DFT results

r2SCAN+rVV10 predicts that the etch step *GaCl + HCl(g) → *GaCl-Cl + H (on 1 As), where Cl is shared with Ga (HCl splitting its H-Cl bond; once the site has reacted with 1 HCl) on bare (110) surface of GaAs (periodic slab with a lateral area of 1.35 nm²) has a new Ga-Cl bond length in the product of 2.34 angstrom.